| Compound | Space group | System | Method | Remark | Result |
|---|---|---|---|---|---|
| copper (Cu) | - | (001)-plane biaxial strain: +1.5% | MEAM (force field) | - | strain energy 1.898 meV/atom; mean in-plane normal stress in the tension-positive convention 1.671 GPa |
| 3C-silicon carbide | - | +4.5% strain along the [111] axis, no transverse cell relaxation | r²SCAN | - | strain energy 34.56 meV/atom; axial stress under uniaxial loading (tensile positive) 22.75 GPa |
| MgZnO2 | P-4m2, #115 | (100)-plane biaxial strain: +1.6% | PET-OMat-S+D3(BJ) (machine-learned potential) | - | strain energy 4.139 meV/atom; mean in-plane normal stress in the tension-positive convention 3.454 GPa |
| antifluorite Na2Se | Fm-3m | +0.5% biaxial strain in the (111) plane | r²SCAN | - | strain energy -0.075 meV/atom; mean in-plane normal stress in the tension-positive convention 0.131 GPa |
| AlBN2 | R3m, #160 | (11-20)-plane biaxial strain: -3% | GGA-PBE | - | strain energy 27.96 meV/atom; mean in-plane normal stress in the tension-positive convention -17.90 GPa |
| ZnTe | F-43m | -1% biaxial strain in the (001) plane | Stillinger-Weber (force field) | - | strain energy 1.223 meV/atom; mean in-plane normal stress in the tension-positive convention -0.694 GPa |
| Ba2CuO2Cl | R-3m | +0.5% uniaxial strain along [0001] | GGA-PBEsol | - | strain energy 0.054 meV/atom; axial stress under uniaxial loading (tensile positive) 0.232 GPa |
| GaAlN2 | R-3m, #166 | under uniaxial strain of +1.6% in the [0001] direction | GGA-PBE | - | strain energy 3.798 meV/atom; axial stress under uniaxial loading (tensile positive) 8.569 GPa |
| AlB3N4 | P-4m2, #115 | (100)-plane biaxial strain: -0.75% | PBE+D3(BJ) | - | strain energy 2.177 meV/atom; mean in-plane normal stress in the tension-positive convention -6.468 GPa |
| wurtzite GaN | P63mc | +1.6% biaxial strain in the (11-20) plane | GFN1-xTB (tight binding) | - | strain energy 4.037 meV/atom; mean in-plane normal stress in the tension-positive convention 3.057 GPa |
| gray tin (tin) | - | (001)-plane biaxial strain: +4.5% | PET-OMAD-S (machine-learned potential) | - | strain energy 18.77 meV/atom; mean in-plane normal stress in the tension-positive convention 1.675 GPa |
| MoSi2-type Ti2Pd | I4/mmm | +1.5% biaxial strain in the (001) plane, other dimensions held | MEAM (force field) | doubtful: it relaxed to a cell whose proportions differ from the given one's by over 8% | strain energy 6.504 meV/atom; mean in-plane normal stress in the tension-positive convention 4.171 GPa |
| C15 ZrW2 | - | (110)-plane biaxial strain: +1% | MACE-MPA-0 (machine-learned potential) | - | strain energy 4.261 meV/atom; mean in-plane normal stress in the tension-positive convention 3.602 GPa |
| delafossite copper aluminum oxide | R-3m, #166 | under uniaxial strain of +1.5% in the [11-20] direction | GGA-PBEsol | - | strain energy 1.699 meV/atom; axial stress under uniaxial loading (tensile positive) 3.878 GPa |
| GaAl2N3 | I4/mmm | +3% uniaxial strain along [100], other dimensions held | revTPSS | - | strain energy 12.56 meV/atom; axial stress under uniaxial loading (tensile positive) 15.21 GPa |
| fluorite cadmium fluoride | Fm-3m, #225 | -3% strain along the [001] axis, no transverse cell relaxation | GGA-PBE | - | strain energy 7.993 meV/atom; axial stress under uniaxial loading (tensile positive) -5.325 GPa |